DFT results

Crystal & Space group & System & Functional & Remark & Result \\
\hline
Rh5Ni & P4/mmm, No. 123 & uniaxial [001] strain of -1% & MACE-MPA-0 (machine-learned potential) & without LO-TO splitting & highest optical phonon frequency at Γ 225 1/cm \\
PdPtH6 & R-3, No. 148 & - & SevenNet-l3i5 (machine-learned potential) & - & atomic volume 8.7 A^3/atom \\